Simulation summary

rev-vdW-DF2 run on atomic Rh adsorbed on Rh(111) (remark: this method missed its lab check) finished: E_f vs. bulk Rh = 1.55 eV